ordered W0.75Mo0.25Se2 (space group P-6m2, no. 187), biaxially strained by -0.5% in the (0001) plane; DFT-PBEsol; calculated smallest direct gap 1.334 eV
TaVS5 (space group Pmm2, no. 25); PBE+D3(BJ); longest distance from Ta to its first shell of neighbours 2.395 Å
ordered LiTa0.5Nb0.5S3 (space group R-3, no. 148); DFT-PBE (remark: doubtful); density of states within about 0.2 eV of the Fermi level 0.048 states/eV per atom
PbTl2GeTe2, sheet, +1.2% uniaxial strain along a shortest lattice vector; DFT-PBEsol; energy relative to the unstrained cell 0.583 meV/atom; uniaxial stress, positive in tension 0.646 N/m
Mg6Zn2CN (space group P4/mmm); DFT-PBE; density of states within about 0.2 eV of the Fermi level 0.331 states/eV per atom
LiLaBr4 (space group R-3m); PET-MAD-S 1.6+D3(BJ) (machine-learned potential); formation energy -1.91 eV per atom
Ti3Si3N8 (space group P-6, no. 174); PET-OMat-S+D3(BJ) (machine-learned potential); formation energy -1.23 eV per atom
LuNbC2 (space group R-3m); DFT-PBE; density of states at the Fermi level 0.166 states/eV per atom; mean Fermi velocity 5.197 10⁵ m/s
ScAlN2 (space group P4/mmm); DFT-r2SCAN; lowest optical phonon at the zone centre (negative if imaginary) 146.4 cm⁻¹
Be2LuN2Cl (space group P-6m2); DFT-PBE; formation energy -1.00 eV per atom
Fe3Pt (space group R-3m, no. 166); WC; calculated band gap 0.00 eV
orthorhombic tin monoselenide (space group Pnma, no. 62); PET-MAD-S 1.6 (machine-learned potential) (remark: doubtful: it includes the strain energy of another functional's geometry); formation energy -0.45 eV per atom [measured: formation enthalpy -86.4 kJ/mol]
ordered CdSe0.5Te0.5 (space group R3m, no. 160); DFT-PBEsol; density 5.747 g/cm³; mean distance to the nearest neighbour 2.681 Å; lattice constant a 4.450 Å; lattice constant c 21.80 Å; shortest distance from Cd to another atom 2.633 Å
Hf2TiS3Se3, 2D sheet; DFT-PBE; lowest optical phonon at the zone centre (negative if imaginary) 51.94 cm⁻¹
Re2AgGa (space group P4/mmm); BLYP; density of states within about 0.2 eV of the Fermi level 0.891 states/eV per atom; mean Fermi velocity 4.372 10⁵ m/s
4H-SiC (space group P63mc), at 9 GPa; HSE06@PBE; calculated smallest direct gap 4.468 eV [measured: SiC (cubic, F-43m) at ambient pressure: smallest direct gap 6.0 eV (300 K)]